PET-MAD-S 1.6 (machine-learned potential) predicts that BaSrAgGe (R3m) has a C44 of 2.10 GPa and a Hill-averaged Poisson ratio of 0.273. optB88-vdW predicts that strontium calcium zinc chloride (SrCaZn₂Cl₈) (I4̄) has a CBM effective mass of 0.40 m_0. TM gives Ag2GaBSSe3 (P1) (remark: doubtful: the cell isn't fully relaxed) a CBM effective mass of 0.19 m_0. HSE06+D3(BJ) gives LuBrI2 (P21/m) (-0.75% biaxial strain in the (010) plane) a calculated direct gap Eg,dir of 3.326 eV, an energy relative to the unstrained structure of 0.348 meV atom⁻¹ and an average of the two in-plane principal stresses (tension taken as positive) of -0.221 GPa. GGA-PBEsol predicts that lithium yttrium lutetium phosphide (Li₆YLuP₄) (C2/m) (on the lattice of Li6YLuAs4) (remark: without LO-TO splitting) has a highest optical phonon frequency at Γ of 454 1/cm. r²SCAN predicts that cadmium iron silicide (Cd₂Fe₃Si) (R3̄m) (+2.4% biaxial strain in the (0001) plane, other dimensions held) has a calculated bandgap energy of 0.00 eV. GGA-PBEsol gives Ca4CoCuAg2N2 (I4/mmm) a lowest zone-center optical phonon frequency (negative if imaginary) of 39.77 1/cm. SG4 predicts that Rb3SeO4H (P-43m) has a B0 of 21 GPa. r²SCAN gives AlGaBN₃ (Imm2) a lowest zone-center optical phonon frequency (negative if imaginary) of 209.0 1/cm, an isotropic average of the lattice thermal conductivity tensor at 300 K of 32.58 W m⁻¹ K⁻¹ and an average lattice thermal conductivity of the isotopically pure crystal at 300 K of 33.47 W m⁻¹ K⁻¹. PET-OMat-S (machine-learned potential) gives RhPtNi2Cu4 (Fmm2) a heat of formation of 0.00 eV/atom. r²SCAN predicts that silver manganese aluminum telluride (AgMnAlTe₃) (P1) has an a of 4.376 Å, a lattice parameter b of 6.402 Å, a lattice constant c of 7.686 Å, a theoretical density of 5.109 g/cm^3 and an average nearest-neighbor distance of 2.659 Å. r2SCAN+rVV10 gives TiWPtAl5 (Pmm2) a density of states N(E) averaged over approximately EF ± 0.2 eV of 0.500 states/eV per atom. r²SCAN predicts that intermetallic V₂Al₃Zn₃ (C222) (remark: doubtful) has a heat of formation of -0.14 eV/atom. GW (G0W0 from HSE06) gives SrBa2PbTeSe3 (Pm) a calculated bandgap energy of 3.31 eV. HSE gives Nb₂GeC MAX phase (P6₃/mmc) (on the lattice of Nb2AuC) a density of states N(E) averaged over approximately EF ± 0.2 eV of 0.402 states/eV per atom. r²SCAN gives ZrRb₂ClI₃Br₂ (Cm) (+3% uniaxial strain along [001], other dimensions held) an average nearest-neighbor distance of 2.873 Å, a minimum distance from Zr to its nearest neighbors of 2.456 Å and a distance from zirconium to the furthest atom in its first coordination sphere of 2.901 Å.